Computed values

Formula	Symmetry	System	Theory	Remark	Result	experiment
Mo2SSe2Te	P3m1	-	WC	-	calculated minimum direct energy gap 0.759 eV	-
Ge2Ga2Te5	P-3m1	(0001)-plane biaxial strain: -0.8%	rev-vdW-DF2	-	mean atomic volume 26.9 Å³/atom	-
AlGaMg3O6	R3m	uniaxial strain ε = +0.5% along [0001]	MACE-MPA-0 (machine-learned potential)	-	mean atomic volume 11.3 Å³/atom	-
TaCrN2	P-6	-	SevenNet-0 (machine-learned potential)	-	VRH shear modulus G 42.40 GPa; VRH Young's modulus 117.3 GPa; C11 215.5 GPa; C12 183.5 GPa; C13 91.26 GPa; C33 353.0 GPa	-
Nb2WHfO8	Pmmm	-	GGA-PBEsol	-	ρ 7.988 g cm⁻³; mean distance to the closest neighbouring atom 2.010 Å; lattice parameter a 2.939 Å; lattice parameter b 6.866 Å; cell length c 6.966 Å; average distance from the Nb site to its 6 nearest neighbors 2.062 Å	-
GdNi3B	Pm-3m	-	GGA-PBEsol	-	formation energy per atom -0.38 eV/atom	-
Pd	Fm-3m	-	GGA-PBEsol	doubtful	polycrystalline Poisson's ratio ν (Hill average) 0.379; longitudinal wave speed cL in a polycrystal 4.785 km/s	Poisson's ratio = 0.39 (fcc, 298 K, annealed), longitudinal speed of sound = 4.54 km/s (fcc, 293 K)
Ti2CaPbO6	P4/mmm	-	LDA	-	calculated minimum direct energy gap 2.061 eV	-